Computed values

According to PBE, the (11-20) surface of CuPt-ordered InAlP2 (space group R3m) (6.1 Å film) has an IP of 5.45 eV.

According to HSE06@PBE, a sheet of Sb2SeTe2 (space group R3m) (1 layer) (remark: doubtful) has an IP of 4.99 eV.

According to PBE, the (001) surface of FePtSi2 (space group P21) (4.7 Å film) (remark: doubtful) has an IP of 5.14 eV.

At the PBE level, a (100)-oriented slab of zirconia (about 10 Å thick, with Se for the outermost O) shows an IP of 5.66 eV.

According to LDA, the (010) surface of TaNbO5 (space group P21/m) (7.7 Å film) has an IP of 6.62 eV.

According to SCAN, a freestanding sheet of zirconium titanium sulfide (Zr3TiS8) has an IP of 6.67 eV.

According to PBE+D3(BJ), a (1 0 0)-oriented surface of GeSiN2O (space group P21, monoclinic) (14.4 Å film) has an IP of 6.79 eV.

At the LDA level, a (11-20)-oriented surface of Al5P4As (space group R3m, rhombohedral) (3.9 Å film) shows an IP of 6.11 eV.